DFT results

## 3C-SiC (F-43m), La on C's site
G0W0@r2SCAN + r2SCAN relaxation energies results
remark: not converged with the cell's size; less sure for a partly filled d or f shell; an unsure finite-size correction; a charge may not be stable; a doubtful quasiparticle; not checked against measurements
(+2/+1) CTL above the VBM: 1.98 eV

## vanadium on Hf's site beside a vacancy of S in free-standing monolayer 1T-HfS2
dielectric-dependent range-separated hybrid r2SCAN results
remark: such values missed their lab check
(+2/+1) CTL above the VBM: 0.70 eV
(+2/+1) CTL below the CBM: 2.35 eV
(+2/+1) charge transition level relative to the vacuum level: -6.79 eV
(+1/0) CTL above the VBM: 1.64 eV
donor ionization energy (+1/0): 1.41 eV
(+1/0) charge transition level relative to the vacuum level: -5.85 eV

## β-Si<sub>3</sub>N<sub>4</sub>, O<sub>N</sub>, N site surrounded by 3 Si atoms averaging 1.73 Å away, m<sub>tot</sub>(q = +1) = 0 μB, m<sub>tot</sub>(q = 0) = 1 μB
HSE results
remark: one charge is never the lowest (negative U)
(+1/0) CTL above the VBM: 4.15 eV
donor ionization energy (+1/0): 1.62 eV

## single C atom adsorbed on a suspended h-BN monolayer
r2SCAN+rVV10 + SOC results
remark: such values missed their lab check
(+1/0) CTL above the VBM: 0.22 eV
(+1/0) charge transition level relative to the vacuum level: -5.82 eV
acceptor ionization energy (0/-1): 2.89 eV
(0/-1) charge transition level relative to the vacuum level: -3.15 eV
(-1/-2) CTL above the VBM: 5.15 eV
(-1/-2) charge transition level relative to the vacuum level: -0.90 eV

## theta-Al<sub>2</sub>O<sub>3</sub> (C2/m), Si<sub>Al</sub>, lowest-energy configuration for each charge state
HSE results
remark: not checked against measurements
(+1/-1) CTL above the VBM: 6.20 eV
pressure coefficient of the (+1/-1) transition level relative to the valence band maximum: 18 meV/GPa
pressure coefficient of E<sub>C</sub> − ε(+1/-1): 28 meV/GPa

## Si2N2O (Cmc21), vacancy of Si, net spin 0 μB at charge -2 and 1 μB at charge -3, in a metastable form at charge -3
r²SCAN results
remark: this method missed its lab check
(-2/-3) CTL above the VBM: 3.02 eV
(-2/-3) CTL below the CBM: 2.61 eV

## CuAu-type InGaAs<sub>2</sub>, Ru<sub>Ga</sub>, atomically ordered alloy, global-minimum geometry for each charge state q
DD-r2SCAN results
remark: not checked against measurements
(+1/0) CTL above the VBM: 0.55 eV
pressure coefficient of the (+1/0) transition level relative to the valence band maximum: -7 meV/GPa
pressure coefficient of E<sub>C</sub> − ε(+1/0): 106 meV/GPa

## cubic SrTiO3 (Pm-3m), H on O's site
r2SCAN with HSE06 band edges + a hydrogenic model with r2SCAN's band mass results
remark: the host's gap is unsure; this method missed its lab check
(+1/0) CTL above the VBM: 3.33 eV
donor ionization energy (+1/0): 0.00 eV

## HfO<sub>2</sub> (Pca2<sub>1</sub>), Ni<sub>i</sub>
r2SCAN with HSE06 band edges results
remark: a lower state may be missing; less sure for a partly filled d or f shell; the host's gap may be too narrow
(0/-2) CTL above the VBM: 4.87 eV
(0/-2) CTL below the CBM: 1.22 eV

## Ru on Pt's site in free-standing monolayer 1T-PtSe2
r2SCAN+rVV10 + SOC results
remark: such values missed their lab check
(-1/-2) CTL above the VBM: 1.89 eV
(-1/-2) CTL below the CBM: -0.50 eV
(-1/-2) charge transition level relative to the vacuum level: -3.86 eV

## ScAl<sub>7</sub>N<sub>8</sub> (Cm), Ru<sub>i</sub>, ordered alloy
HSE results
remark: a lower state may be missing; not converged with the cell's size; less sure for a partly filled d or f shell; the host's gap may be too narrow; this method missed its lab check
(-1/-2) CTL above the VBM: 4.42 eV
(-1/-2) CTL below the CBM: 0.95 eV

## Bi on W's site in free-standing monolayer 2H-WS2
r2SCAN+rVV10 results
remark: such values missed their lab check
(+1/0) CTL above the VBM: 0.04 eV
donor ionization energy (+1/0): 1.94 eV
(+1/0) charge transition level relative to the vacuum level: -5.92 eV
acceptor ionization energy (0/-1): 0.96 eV
(0/-1) CTL below the CBM: 1.01 eV
(0/-1) charge transition level relative to the vacuum level: -4.99 eV

## cubic BAs, Ru<sub>i</sub>
DD-RSH-CAM results
remark: a lower state may be missing; less sure for a partly filled d or f shell; this method missed its lab check
(+1/0) CTL above the VBM: 0.35 eV
donor ionization energy (+1/0): 1.44 eV

## diamond cubic Si (Fd-3m), Al on Si's site next to N on Si's site, in its lowest form at each charge
r²SCAN results
acceptor ionization energy (0/-1): 0.72 eV
pressure coefficient of the (0/-1) transition level relative to the valence band maximum: 49 meV/GPa
pressure coefficient of E<sub>C</sub> − ε(0/-1): -66 meV/GPa

## C-type Y<sub>2</sub>O<sub>3</sub>, V<sub>O</sub>-Si<sub>Y</sub>, lowest-energy configuration for each charge state
r²SCAN results
remark: its two charges lie on unlike sites or axes; not checked against measurements
(+2/+1) CTL above the VBM: 3.22 eV
pressure coefficient of the (+2/+1) transition level relative to the valence band maximum: 24 meV/GPa
pressure coefficient of E<sub>C</sub> − ε(+2/+1): 3 meV/GPa

## rutile TiO2 (P42/mnm), Nb on Ti's site
HSE results
remark: less sure for a partly filled d or f shell; the host's gap is unsure; this method missed its lab check
(+1/0) CTL above the VBM: 3.15 eV
donor ionization energy (+1/0): 0.26 eV
measured: TiO2 (phase not stated): defect level below the conduction band 0.05 eV (for Nb, donor, approximate ionization energy), defect level below the conduction band 0.2 eV (for Nb, donor, impurity ionisation energy)

## cubic InP (F-43m), H<sub>i</sub>-B<sub>In</sub>, lowest-energy configuration for each charge state
r²SCAN results
(+1/-1) CTL above the VBM: 0.77 eV
pressure coefficient of the (+1/-1) transition level relative to the valence band maximum: -29 meV/GPa
pressure coefficient of E<sub>C</sub> − ε(+1/-1): 115 meV/GPa

## Pb<sub>2</sub>ZrTiO<sub>6</sub> (R3m), F<sub>i</sub>
DD-RSH-CAM results
remark: a lower state may be missing; the guest may have taken a host atom's site; this method missed its lab check
(+1/-1) CTL above the VBM: 1.80 eV
(+1/-1) CTL below the CBM: 2.59 eV

## Al7BN8 (Cm), vanadium (V, which isn't a vacancy) on Al's site, an ordered alloy, on the 4b site with 4 N neighbours at a mean 1.90 Å
HSE results
remark: less sure for a partly filled d or f shell; the host's gap may be too narrow; this method missed its lab check
(+2/+1) CTL above the VBM: 1.91 eV
(+2/+1) CTL below the CBM: 3.14 eV
(+1/0) CTL above the VBM: 2.26 eV
donor ionization energy (+1/0): 2.79 eV
acceptor ionization energy (0/-1): 4.13 eV
(0/-1) CTL below the CBM: 0.92 eV

## trigonal LiNbO<sub>3</sub>, Ru<sub>i</sub>
r2SCAN with HSE06 band edges results
remark: a lower state may be missing; less sure for a partly filled d or f shell; an unsure finite-size correction; the carriers may be the host's own; a charge may not be stable; the host's gap is unsure; the guest may have taken a host atom's site
(+6/+5) CTL above the VBM: 0.71 eV
(+6/+5) CTL below the CBM: 4.32 eV

## ferroelectric orthorhombic ZrO<sub>2</sub>, Au<sub>i</sub>
r2SCAN with HSE06 band edges results
remark: a lower state may be missing; spin-orbit coupling matters here, and is left out; less sure for a partly filled d or f shell; the carriers may be the host's own; an unsure finite-size correction; a charge may not be stable; the host's gap may be too narrow
(+4/+3) CTL above the VBM: 0.49 eV
(+4/+3) CTL below the CBM: 5.00 eV

## C (Fd-3m), W<sub>i</sub>
r2SCAN with HSE06 band edges results
remark: a lower state may be missing; not converged with the cell's size; spin-orbit coupling matters here, and is left out; less sure for a partly filled d or f shell; a charge may not be stable; an unsure finite-size correction; the host's gap may be too narrow
(+2/+1) CTL above the VBM: 0.02 eV
(+2/+1) CTL below the CBM: 5.28 eV

## InGaZnO4 (P2/m), P on O's site, with its cations ordered, on the O site with 3 In + 1 Zn neighbours at a mean 2.12 Å, net spin 1 μB at charge +4 and 0 μB at charge +3
DD-r2SCAN results
remark: it has rearranged away from the named sites; one charge is never the lowest (negative U); an unsure charge correction
(+4/+3) CTL above the VBM: 2.54 eV
(+4/+3) CTL below the CBM: 1.54 eV

## N-for-O substitution in a freestanding monolayer of BiOCl
HSE results
remark: one charge is never the lowest in HSE06 (negative U); such values missed their lab check
acceptor ionization energy (0/-1): 0.74 eV
(0/-1) CTL below the CBM: 3.03 eV
(0/-1) charge transition level relative to the vacuum level: -7.44 eV

## 2H-MoS2 (P63/mmc), Na on Mo's site
HSE results
acceptor ionization energy (0/-1): 0.11 eV
(0/-1) CTL below the CBM: 1.33 eV

## N on O's site in amorphous In-Ga-Zn oxide (In:Ga:Zn = 2:2:1), at an O site originally bonded to Ga at 1.83 Å, Ga at 1.99 Å, In at 2.14 Å
r²SCAN results
remark: a learned potential made the glass; not checked against measurements, and a related check on crystals missed; one site in one model
(+1/-1) CTL above the VBM: 0.56 eV

## zinc-blende GeSi (F-43m), Cr<sub>Si</sub>
r2SCAN with HSE06 band edges results
remark: less sure for a partly filled d or f shell; this method missed its lab check
acceptor ionization energy (0/-1): 0.77 eV
(0/-1) CTL below the CBM: 0.33 eV

## zinc-blende AlAs, Si<sub>As</sub>
HSE results
remark: not checked against measurements
acceptor ionization energy (0/-1): 0.69 eV
(0/-1) CTL below the CBM: 1.40 eV

## C-for-O substitution in a freestanding monolayer of SnO
r2SCAN+rVV10 + SOC results
remark: such values missed their lab check
(+2/+1) CTL above the VBM: 0.24 eV
(+2/+1) CTL below the CBM: 3.17 eV
(+2/+1) charge transition level relative to the vacuum level: -5.62 eV
(+1/0) CTL above the VBM: 0.76 eV
donor ionization energy (+1/0): 2.65 eV
(+1/0) charge transition level relative to the vacuum level: -5.10 eV

## bromellite (BeO), N<sub>O</sub>
DD-RSH-CAM results
remark: the host's gap may be too wide; this method missed its lab check
(+2/+1) CTL above the VBM: 2.52 eV
(+2/+1) CTL below the CBM: 9.16 eV
(+1/0) CTL above the VBM: 2.83 eV
donor ionization energy (+1/0): 8.84 eV
acceptor ionization energy (0/-1): 4.23 eV
(0/-1) CTL below the CBM: 7.44 eV

## zinc-blende InAs (F-43m), Mg<sub>i</sub>
DD-RSH-CAM + a hydrogenic model with r2SCAN's band mass results
remark: a lower state may be missing; spin-orbit coupling matters here, and is left out; this method missed its lab check
(+2/+1) CTL above the VBM: 0.52 eV
(+2/+1) CTL below the CBM: 0.01 eV
(+1/0) CTL above the VBM: 0.53 eV
donor ionization energy (+1/0): 0.00 eV

## interstitial Se inside the layer of free-standing Janus 2H-WSSe monolayer
rev-vdW-DF2 results
remark: the same atoms are lower as another defect; such values missed their lab check
acceptor ionization energy (0/-1): 1.98 eV
(0/-1) CTL below the CBM: -0.23 eV
(0/-1) charge transition level relative to the vacuum level: -3.66 eV
(-1/-2) CTL above the VBM: 2.23 eV
(-1/-2) CTL below the CBM: -0.49 eV
(-1/-2) charge transition level relative to the vacuum level: -3.41 eV